Simulation summary

| formula | space group | theory | calculated widest gap in the density of states around EF [eV] | calculated energy of the lowest unoccupied state relative to the highest occupied state [eV] |
|---|---|---|---|---|
| CdZnTe2 | P1 | DFT-PBEsol | 0.878 | 0.878 |